First-principles data

gaseous PtCl(CO)2 (name: dicarbonylchloroplatinum) was studied in G0W0@ωB97X-D3(BJ)//ωB97X-D3(BJ) (remark: not checked against measurements), where its BE of occupied level 19 (levels counted from the highest, degeneracies grouped) equals 36.2 eV.